First-principles data

Formula & Space group & Case & Functional & Remark & Fermi contact term for ⁶⁹Ga [MHz] & ⁶⁹Ga anisotropic hyperfine parameter b (A∥ = a + 2b) [MHz] \\
\hline
wurtzite GaN & P63mc & Sr on Ga's site, charge +1, spin 1, about Cs symmetry, nucleus: Ga with 4 N at 1.91 to 1.96 Å, 1.96 Å from the atom with the most spin, mean of 2 alike & DD-PBE0 on HSE06 geometries & the isotropic part lacks core polarization & -41.8 & -0.69 \\